r2SCAN gives monoclinic platinum difluoride (PtF2) (P21/c, monoclinic) a compression modulus of 59 GPa.